Simulation summary

Task: estimate the GGA-PBEsol result for a two-dimensional crystal of GaIn3Te4 (uniaxial ε = -0.75% along the shortest lattice translation) (remark: doubtful).
Answer: electron affinity 4.0 eV

Q: What does rVV10 give for C2MgN2Se2 (space group P21/c)?
A: The volume is 20 Å3/atom.

Task: estimate the r2SCAN meta-GGA result for SnLa2MgO6 (space group R-3) (remark: doubtful).
Answer: m_h* (harmonic average over directions) 1.673 m_e

Q: What does GGA-PBEsol give for Fe2Si (space group P-3m1) (uniaxial strain ε = -1.6% along [0001])?
A: The volume is 10 Å3/atom.